DFT results

| compound | space group | case | theory | remark | result |
|---|---|---|---|---|---|
| tetragonal rutile SnO₂ | - | Cu interstitial (Cuᵢ) | hybrid DFT (HSE06) | a lower state may be missing; this method missed its lab check on levels | ZPL (h⁺ capture at q = +1) 2.30 eV; relaxation energy for hole capture in charge state +1 1.18 eV; average phonon energy ⟨ħω⟩ for hole trapping at a defect of charge +1 57 meV; lower bound on the Huang–Rhys factor S for hole capture in charge state +1 20.8; classical barrier ΔEb for non-radiative hole capture in the +1 charge state 0.27 eV; luminescence band maximum for radiative capture of a hole by the defect with charge +1 1.12 eV |
| ZnInGaO₄ | R3m, #160 | Ca dopant on a Ga site (CaGa) | DD-RSH-CAM | a lower state may be missing; this method missed its lab check on levels | zero-phonon line (ZPL) for electron capture at q = 0 2.57 eV; relaxation energy for electron capture in charge state 0 1.29 eV; mean phonon energy Eph for capture of an electron by the 0 charge state 45 meV; lower limit on the Huang–Rhys factor for electron capture by a center of charge 0 28.4; classical electron capture barrier for charge state 0 0.32 eV; emission peak energy for radiative electron capture in charge state 0 1.28 eV |
| monoclinic HfO₂ | P2₁/c, #14 | Sr dopant on a Hf site (SrHf) | r2SCAN with HSE06 band edges + a polaron self-interaction correction | - | zero-phonon line (ZPL) for electron capture at q = -1 4.30 eV; relaxation energy for electron capture in charge state -1 1.33 eV; mean phonon energy Eph for capture of an electron by the -1 charge state 64 meV; lower limit on the Huang–Rhys factor for electron capture by a center of charge -1 20.6; classical electron capture barrier for charge state -1 1.66 eV; spectral width of the emission at room temperature (e⁻ capture, initial q = -1) 0.75 eV |
| wurtzite GaN | P63mc | interstitial Fe | r2SCAN with HSE06 band edges | a lower state may be missing | ZPL (h⁺ capture at q = +1) 1.74 eV; relaxation energy for hole capture in charge state +1 0.64 eV; average phonon energy ⟨ħω⟩ for hole trapping at a defect of charge +1 60 meV; lower bound on the Huang–Rhys factor S for hole capture in charge state +1 10.8; classical barrier ΔEb for non-radiative hole capture in the +1 charge state 0.46 eV; free-to-bound emission linewidth at room temperature (hole capture in charge state +1) 0.51 eV |
| InP | - | As dopant on an In site (AsIn) | DD-RSH-CAM | - | zero-phonon line (ZPL) for electron capture at q = +2 0.78 eV; relaxation energy for electron capture in charge state +2 0.23 eV; mean phonon energy Eph for capture of an electron by the +2 charge state 31 meV; lower limit on the Huang–Rhys factor for electron capture by a center of charge +2 7.4; classical electron capture barrier for charge state +2 0.32 eV; emission peak energy for radiative electron capture in charge state +2 0.55 eV |
| B-Nb₂O₅ | C2/c, #15 | H interstitial (Hᵢ) | r2SCAN with HSE06 band edges + a polaron self-interaction correction | a lower state may be missing; not checked against measurements | ZPL (h⁺ capture at q = 0) 3.54 eV; relaxation energy for hole capture in charge state 0 0.55 eV; average phonon energy ⟨ħω⟩ for hole trapping at a defect of charge 0 93 meV; lower bound on the Huang–Rhys factor S for hole capture in charge state 0 5.9; classical barrier ΔEb for non-radiative hole capture in the 0 charge state 4.06 eV; free-to-bound emission linewidth at room temperature (hole capture in charge state 0) 0.55 eV |
| α-Si3N4 | P31c | Ga on Si's site, on the 6c site with 4 N neighbours at a mean 1.73 Å | hybrid DFT (HSE06) | not checked against measurements | zero-phonon line (ZPL) for electron capture at q = 0 5.36 eV; relaxation energy for electron capture in charge state 0 0.83 eV; mean phonon energy Eph for capture of an electron by the 0 charge state 87 meV; lower limit on the Huang–Rhys factor for electron capture by a center of charge 0 9.5; classical electron capture barrier for charge state 0 6.21 eV; emission peak energy for radiative electron capture in charge state 0 4.54 eV |
| ferroelectric LiNbO3 | R3c | F on O's site | r2SCAN with HSE06 band edges + a polaron self-interaction correction | this method missed its lab check on levels | ZPL (h⁺ capture at q = 0) 4.33 eV; relaxation energy for hole capture in charge state 0 0.64 eV; average phonon energy ⟨ħω⟩ for hole trapping at a defect of charge 0 81 meV; lower bound on the Huang–Rhys factor S for hole capture in charge state 0 8.0; classical barrier ΔEb for non-radiative hole capture in the 0 charge state 5.29 eV; free-to-bound emission linewidth at room temperature (hole capture in charge state 0) 0.56 eV |
| zinc-blende InAs | F-43m | interstitial Mo | DD-RSH-CAM | a lower state may be missing; a charge may not be stable; this method missed its lab check on levels | zero-phonon line (ZPL) for electron capture at q = +2 0.33 eV; relaxation energy for electron capture in charge state +2 0.21 eV; mean phonon energy Eph for capture of an electron by the +2 charge state 21 meV; lower limit on the Huang–Rhys factor for electron capture by a center of charge +2 9.7; classical electron capture barrier for charge state +2 0.02 eV |
| rhombohedral YOF | R-3m | Sn on Y's site | r2SCAN with HSE06 band edges | this method missed its lab check on levels | ZPL (h⁺ capture at q = -1) 3.56 eV; relaxation energy for hole capture in charge state -1 1.40 eV; average phonon energy ⟨ħω⟩ for hole trapping at a defect of charge -1 51 meV; lower bound on the Huang–Rhys factor S for hole capture in charge state -1 27.4; classical barrier ΔEb for non-radiative hole capture in the -1 charge state 0.83 eV; free-to-bound emission linewidth at room temperature (hole capture in charge state -1) 0.73 eV |
| t-Te | - | F at a substitutional site (FTe) | r2SCAN+rVV10 with HSE06 band edges | an unsure finite-size correction; a charge may not be stable; this method missed its lab check on levels | zero-phonon line (ZPL) for electron capture at q = 0 0.35 eV; relaxation energy for electron capture in charge state 0 0.20 eV; mean phonon energy Eph for capture of an electron by the 0 charge state 10 meV; lower limit on the Huang–Rhys factor for electron capture by a center of charge 0 19.8; classical electron capture barrier for charge state 0 0.03 eV |
| hawleyite (CdS) | - | C dopant on a Cd site (CCd) | hybrid DFT (HSE06) | - | ZPL (h⁺ capture at q = +1) 1.13 eV; relaxation energy for hole capture in charge state +1 0.63 eV; average phonon energy ⟨ħω⟩ for hole trapping at a defect of charge +1 36 meV; classical barrier ΔEb for non-radiative hole capture in the +1 charge state 0.10 eV; luminescence band maximum for radiative capture of a hole by the defect with charge +1 0.50 eV; free-to-bound emission linewidth at room temperature (hole capture in charge state +1) 0.46 eV |
| AlAs | - | C dopant on an Al site (CAl) | hybrid DFT (HSE06) | this method missed its lab check on levels | ZPL (h⁺ capture at q = 0) 1.35 eV; relaxation energy for hole capture in charge state 0 0.21 eV; average phonon energy ⟨ħω⟩ for hole trapping at a defect of charge 0 38 meV; lower bound on the Huang–Rhys factor S for hole capture in charge state 0 5.7; classical barrier ΔEb for non-radiative hole capture in the 0 charge state 1.50 eV; luminescence band maximum for radiative capture of a hole by the defect with charge 0 1.13 eV |
| zircon-type ZrSiO₄ | - | Nb dopant on a Si site (NbSi) | DD-RSH-CAM | this method missed its lab check on levels | ZPL (h⁺ capture at q = 0) 5.61 eV; relaxation energy for hole capture in charge state 0 1.25 eV; average phonon energy ⟨ħω⟩ for hole trapping at a defect of charge 0 90 meV; lower bound on the Huang–Rhys factor S for hole capture in charge state 0 13.9; classical barrier ΔEb for non-radiative hole capture in the 0 charge state 3.79 eV; luminescence band maximum for radiative capture of a hole by the defect with charge 0 4.36 eV |
| wurtzite CdSe | P6₃mc, #186 | Co interstitial (Coᵢ) | r2SCAN+rVV10 with HSE06 band edges | a lower state may be missing | zero-phonon line (ZPL) for electron capture at q = +2 0.98 eV; relaxation energy for electron capture in charge state +2 0.27 eV; spectral width of the emission at room temperature (e⁻ capture, initial q = +2) 0.28 eV |
| HfZrO₄ | P-1, #2 | Cr dopant on a Hf site (CrHf), ordered alloy | r2SCAN with HSE06 band edges | this method missed its lab check on levels | zero-phonon line (ZPL) for electron capture at q = 0 3.51 eV; relaxation energy for electron capture in charge state 0 1.09 eV; mean phonon energy Eph for capture of an electron by the 0 charge state 75 meV; lower limit on the Huang–Rhys factor for electron capture by a center of charge 0 14.6; classical electron capture barrier for charge state 0 1.33 eV; spectral width of the emission at room temperature (e⁻ capture, initial q = 0) 0.71 eV |
| α-Al₂O₃ | R-3c, #167 | Ta interstitial (Taᵢ) | hybrid DFT (HSE06) | a lower state may be missing; the guest may have taken a host atom's site; this method missed its lab check on levels | ZPL (h⁺ capture at q = +3) 4.29 eV; relaxation energy for hole capture in charge state +3 2.08 eV; luminescence band maximum for radiative capture of a hole by the defect with charge +3 2.21 eV; free-to-bound emission linewidth at room temperature (hole capture in charge state +3) 0.91 eV |
| monoclinic ZrO₂ | - | Mn interstitial (Mnᵢ) | r2SCAN with HSE06 band edges | a lower state may be missing | zero-phonon line (ZPL) for electron capture at q = +3 2.92 eV; relaxation energy for electron capture in charge state +3 1.00 eV; mean phonon energy Eph for capture of an electron by the +3 charge state 59 meV; lower limit on the Huang–Rhys factor for electron capture by a center of charge +3 16.9; classical electron capture barrier for charge state +3 0.92 eV; spectral width of the emission at room temperature (e⁻ capture, initial q = +3) 0.63 eV |
| diamond cubic Si | Fd-3m | S on Si's site | DD-RSH-CAM | - | zero-phonon line (ZPL) for electron capture at q = +2 0.69 eV |
| anatase TiO2 | I41/amd | N on O's site | r2SCAN with HSE06 band edges | this method missed its lab check on levels | zero-phonon line (ZPL) for electron capture at q = 0 1.97 eV; relaxation energy for electron capture in charge state 0 1.07 eV; mean phonon energy Eph for capture of an electron by the 0 charge state 66 meV; lower limit on the Huang–Rhys factor for electron capture by a center of charge 0 16.3; classical electron capture barrier for charge state 0 0.19 eV; spectral width of the emission at room temperature (e⁻ capture, initial q = 0) 0.67 eV |
| ZnSe | - | Ta dopant on a Zn site (TaZn) | hybrid DFT (HSE06) | - | zero-phonon line (ZPL) for electron capture at q = +2 1.56 eV; relaxation energy for electron capture in charge state +2 0.28 eV; mean phonon energy Eph for capture of an electron by the +2 charge state 25 meV; lower limit on the Huang–Rhys factor for electron capture by a center of charge +2 11.6; classical electron capture barrier for charge state +2 1.43 eV; emission peak energy for radiative electron capture in charge state +2 1.28 eV |
| 2H-MoTe₂ | P6₃/mmc, #194 | H dopant on a Te site (HTe) | DD-RSH-CAM | this method missed its lab check on levels | ZPL (h⁺ capture at q = -1) 0.66 eV; relaxation energy for hole capture in charge state -1 0.12 eV; average phonon energy ⟨ħω⟩ for hole trapping at a defect of charge -1 26 meV; lower bound on the Huang–Rhys factor S for hole capture in charge state -1 4.6; classical barrier ΔEb for non-radiative hole capture in the -1 charge state 0.60 eV; luminescence band maximum for radiative capture of a hole by the defect with charge -1 0.54 eV |
| tetragonal PbTiO₃ | P4mm, #99 | Ge dopant on a Pb site (GePb) | r2SCAN with HSE06 band edges | a charge may not be stable | zero-phonon line (ZPL) for electron capture at q = +1 2.11 eV; relaxation energy for electron capture in charge state +1 1.27 eV; mean phonon energy Eph for capture of an electron by the +1 charge state 55 meV; lower limit on the Huang–Rhys factor for electron capture by a center of charge +1 23.0; classical electron capture barrier for charge state +1 0.14 eV; spectral width of the emission at room temperature (e⁻ capture, initial q = +1) 0.70 eV |
| 4H-SiC | - | Au dopant on a Si site (AuSi), substitutional site 2b, coordination number 4 with C ligands, mean bond length at the site 1.89 Å | r2SCAN with HSE06 band edges | - | ZPL (h⁺ capture at q = -1) 1.75 eV; relaxation energy for hole capture in charge state -1 0.23 eV; average phonon energy ⟨ħω⟩ for hole trapping at a defect of charge -1 82 meV; lower bound on the Huang–Rhys factor S for hole capture in charge state -1 2.8; classical barrier ΔEb for non-radiative hole capture in the -1 charge state 2.54 eV; free-to-bound emission linewidth at room temperature (hole capture in charge state -1) 0.34 eV |